DFT results

## CrB-type NbB [Cmcm], P substituting for B, 1 in 14
HSE results
average DOS within approximately ±0.4 eV of the Fermi level: 0.233 states/eV per atom

## Ca₂RuNiGe₂ [P4̄m2, No. 115]
r²SCAN results
average DOS within approximately ±0.4 eV of the Fermi level: 0.586 states/eV per atom

## AgInSbS₄ [Imma, No. 74], P dopant on a S site (PS) (next to 1 Ag, 1 In and 2 Sb), 1-in-16 replacement
HSEsol results
remark: doubtful: the cells may differ in a second way, such as a distortion that only some of them made, so their differences needn't come from the stated change
average DOS within approximately ±0.4 eV of the Fermi level: 0.163 states/eV per atom

## HfCu4Al [F-43m], Au substituting for Cu, 1 in 16
r²SCAN results
average DOS within approximately ±0.4 eV of the Fermi level: 0.416 states/eV per atom

## Fe6BSi2 [P31m], neutral Si-on-Fe antisite (14-fold site), 27-atom cell
GGA-PBEsol results
average DOS within approximately ±0.4 eV of the Fermi level: 0.721 states/eV per atom
near-E_F spin polarization: -41.09 %
total magnetic moment per cell: 30.38 μ_B
max. atomic spin moment m_s: 2.175 μ_B

## SiSn [Cm], Ga substituting for Sn (next to 4 Si), 6.25% Ga
LDA results
average DOS within approximately ±0.4 eV of the Fermi level: 0.121 states/eV per atom

## SrCa₆Mg₂ [P4/mmm, No. 123], neutral vacancy on the Ca sublattice (VCa) (site 2 of 3), 36-atom supercell
BEEF-vdW results
average DOS within approximately ±0.4 eV of the Fermi level: 1.160 states/eV per atom

## Mg14CuBi [P-6m2], Al substituting for Mg (next to 12 Mg), 2.38% Al
HSE12s results
average DOS within approximately ±0.4 eV of the Fermi level: 0.337 states/eV per atom

## Ti2Ir5Rh [I4/mmm]
r²SCAN results
average DOS within approximately ±0.4 eV of the Fermi level: 0.735 states/eV per atom
alloy formation enthalpy from the Pm3̄m parent compounds TiIr₃ and TiRh₃: -2.504 meV atom⁻¹

## Mg₆PtIn₂ [P31m, No. 157], Co dopant on a Pt site (CoPt), 1-in-6 replacement
r²SCAN results
average DOS within approximately ±0.4 eV of the Fermi level: 0.355 states/eV per atom

## epsilon-Fe₅Al₈, Ti dopant on a Fe site (TiFe) (12-fold site), 1-in-10 replacement
rMS-RPBEl results
average DOS within approximately ±0.4 eV of the Fermi level: 0.482 states/eV per atom
near-E_F spin polarization: -22.12 %
total magnetic moment per cell: 16.61 μ_B
max. atomic spin moment m_s: 2.300 μ_B

## 4Hb-TaSe2 [P63/mmc], Na substituting for Ta (site 2 of 2), 6.25% Na
HSE06+D3(BJ) results
remark: doubtful: the cells may differ in a second way, such as a distortion that only some of them made, so their differences needn't come from the stated change
average DOS within approximately ±0.4 eV of the Fermi level: 0.365 states/eV per atom